Neutral palladium on the aluminum site (PdAl) in Al1 Pd5 Pt2 (space group Pbam) (32-atom supercell, referenced to the pure elements) was studied in HSE (remark: doubtful: it includes the strain energy of another functional's geometry), where its defect formation energy equals 3.13 eV. Within GGA-PBEsol, a neutral barium-site vacancy (VBa) in Ba1 Ir1 P1 (space group P2_13) (48-atom supercell, referenced to the pure elements) is found to have a defect formation energy of 3.58 eV. Within HSE06+D3(BJ), a neutral sulfur-site vacancy (VS) (site 3 of 7) in S7 Se1 Sn3 Zr1 (space group Pm) (36-atom supercell, referenced to the pure elements) (remark: doubtful: it includes the strain energy of another functional's geometry) is found to have a defect formation energy of 2.11 eV. A neutral potassium-site vacancy (VK) (5-fold site) in As1 K1 (space group P2_12_12_1) (in the potassium-rich limit, using a cell of 32 atoms) was studied in GGA-PBEsol, where its defect formation energy equals 1.48 eV. Neutral selenium on the sulfur site (SeS) (site 3 of 3) in Hf4 S3 Se4 Te1 (space group Pm) (24-atom supercell, referenced to the pure elements) was studied in GGA-PBEsol (remark: doubtful: it includes the strain energy of another functional's geometry), where its defect formation energy equals 0.49 eV. A neutral oxygen-site vacancy (VO) in layered antiperovskite Li7O2Br3 (24-atom supercell, referenced to the pure elements) was studied in BEEF-vdW (remark: doubtful: it includes the strain energy of another functional's geometry), where its defect formation energy equals 6.82 eV. A neutral H interstitial in Ga5AlSn (space group P4/mmm) (28-atom cell, from the pure elements) was studied in vdW-DF2 (remark: doubtful: it includes the strain energy of another functional's geometry), where its defect formation energy equals 1.56 eV. Within PET-OMat-S (machine-learned potential), a neutral zirconium-site vacancy (VZr) (site 4 of 4) in Hf1 N3 Zr5 (space group Cmmm) (36-atom supercell, referenced to the pure elements) is found to have a defect formation energy of 3.59 eV. Within r2SCAN+rVV10, neutral calcium on the barium site (CaBa) in Al1 Ba1 Ca1 Cu1 (space group R3m) (28-atom supercell, referenced to the pure elements) is found to have a defect formation energy of -0.09 eV. A neutral tellurium-site vacancy (VTe) (3-fold site) in β-TeI (space group C2/m) (in the iodine-rich limit, using a cell of 24 atoms) was studied in r2SCAN+D4+SOC (remark: doubtful: it includes the strain energy of another functional's geometry), where its defect formation energy equals -0.10 eV. A neutral mercury-site vacancy (VHg) (site 2 of 2) in Cd3 Hg2 Te6 Zn1 (space group Pm) (24-atom supercell, referenced to the pure elements) was studied in GGA-PBEsol, where its defect formation energy equals 1.75 eV. Within r²SCAN, a neutral Ge-on-Pt antisite in PtGaGe (space group F-43m) (24-atom cell, from the pure elements) (remark: doubtful) is found to have a defect formation energy of 2.29 eV. Within vdW-DF3-opt1, a neutral tin-site vacancy (VSn) (site 2 of 3) in Ca2 Co1 Sn8 (space group P4/mmm) (33-atom supercell, referenced to the pure elements) (remark: doubtful: it includes the strain energy of another functional's geometry) is found to have a defect formation energy of 0.78 eV. Within DFT-LDA, a neutral beryllium-site vacancy (VBe) (site 1 of 2) in Be2 Cd2 S7 Zn3 (space group Cm) (42-atom supercell, referenced to the pure elements) (remark: doubtful: it includes the strain energy of another functional's geometry) is found to have a defect formation energy of 4.38 eV. A neutral germanium-site vacancy (VGe) in Ge1 Ni3 Pt1 Si3 (space group R3) (32-atom supercell, referenced to the pure elements) was studied in GGA-PBEsol, where its defect formation energy equals -0.88 eV. Within r²SCAN, neutral interstitial aluminum (Al_i) in Al3 Ir2 Ni1 Y3 (space group P31m) (27-atom supercell, referenced to the pure elements) is found to have a defect formation energy of 2.30 eV. Neutral oxygen at an interstitial site (O_i) in Hf1 Mo1 Pt4 Si6 (space group Pm) (24-atom supercell, referenced to the pure elements) was studied in r²SCAN, where its defect formation energy equals -1.72 eV. Within GGA-PBEsol, a neutral sulfur-site vacancy (VS) in a sheet of C1 S2 Ta2 (35-atom supercell, referenced to the pure elements) is found to have a defect formation energy of 2.29 eV. A neutral silver-site vacancy (VAg) (site 2 of 2) in Ag3 Ti1 Zn12 (space group P4/mmm) (32-atom supercell, referenced to the pure elements) was studied in r2SCAN+SOC (remark: doubtful: it includes the strain energy of another functional's geometry), where its defect formation energy equals 0.70 eV. Within GGA-PBEsol, a neutral yttrium-site vacancy (VY) in La1 S1 Se1 Y1 (space group R3m) (28-atom supercell, referenced to the pure elements) is found to have a defect formation energy of 2.24 eV. Neutral yttrium on the aluminum site (YAl) in Al4 Nb2 Y1 (space group I4/mmm) (28-atom supercell, referenced to the pure elements) was studied in r²SCAN, where its defect formation energy equals 2.57 eV. A neutral Sc vacancy (site 2 of 2) in Y2Sc3GaN6 (space group C2/m) (36-atom cell, from the pure elements) was studied in r2SCAN+D3(BJ) (remark: doubtful: it includes the strain energy of another functional's geometry), where its defect formation energy equals 9.88 eV. Within vdW-DF-cx, a neutral Bi vacancy in Ti6PdBi (space group Pm-3) (32-atom cell, from the pure elements) (remark: doubtful: it includes the strain energy of another functional's geometry) is found to have a defect formation energy of 3.59 eV. A neutral selenium-site vacancy (VSe) in Cd1 Fr2 Se2 (space group Ibam) (30-atom supercell, referenced to the pure elements) was studied in PET-MAD-S 1.6 (machine-learned potential), where its defect formation energy equals 3.14 eV. Within AM05, a neutral hafnium-site vacancy (VHf) in Al3 Co2 Hf3 Rh1 (space group P31m) (27-atom supercell, referenced to the pure elements) (remark: doubtful: it includes the strain energy of another functional's geometry) is found to have a defect formation energy of 3.84 eV. A neutral cobalt-site vacancy (VCo) (site 2 of 2) in Co2 Cu1 Ni1 (space group I-4m2) (32-atom supercell, referenced to the pure elements) was studied in GGA-PBEsol, where its defect formation energy equals 1.75 eV. Within HSE, a neutral Au-on-Cu antisite in Au4Cu (space group I4/mmm) (25-atom cell, Au-rich) (remark: doubtful: it includes the strain energy of another functional's geometry) is found to have a defect formation energy of 0.18 eV. A neutral Ru-on-Rh antisite (site 1 of 2) in RuRh3Al4 (space group Pmmm) (32-atom cell, from the pure elements) was studied in HSE (remark: doubtful: it includes the strain energy of another functional's geometry), where its defect formation energy equals 0.83 eV. A neutral cobalt-site vacancy (VCo) in Al4 Co2 Pt1 Ru1 (space group R-3m) (32-atom supercell, referenced to the pure elements) was studied in r²SCAN (remark: doubtful), where its defect formation energy equals 0.81 eV. Within optB88-vdW, a neutral Sr vacancy (site 2 of 2) in Sr3TiFe2O9 (space group P-3m1) (45-atom cell, from the pure elements) (remark: doubtful: it includes the strain energy of another functional's geometry) is found to have a defect formation energy of 8.85 eV. Within r²SCAN, neutral copper on the magnesium site (CuMg) in Ag1 Au1 Cu1 Mg3 Y3 (space group P3) (27-atom supercell, referenced to the pure elements) is found to have a defect formation energy of 0.46 eV. A neutral Mo vacancy in ZrNbMoIr (space group F-43m) (32-atom cell, from the pure elements) was studied in r²SCAN, where its defect formation energy equals 0.85 eV.